When Te5S (P1) is calculated with r2SCAN+D3(BJ)-ATM+SOC (remark: doubtful: the cell and its end members may not have kept one structure), the mixing energy relative to S and Te in the P3221 structure is 21.69 meV per atom.